With G0W0@ωB97X-D3(BJ)//ωB97X-D3(BJ), we obtain for gaseous Zn(OH)(Me-amd) (name: (N,N'-dimethylacetamidinato)(hydroxo)zinc) a binding energy of occupied level 1 counted down from the HOMO, degenerate levels counted once of 8.1 eV.

Calculations on gaseous SnH3Et (name: ethyltrihydridotin) with G0W0@ωB97X-D3(BJ)//ωB97X-D3(BJ) yield a binding energy of occupied level 1 counted down from the HOMO, degenerate levels counted once of 10.3 eV.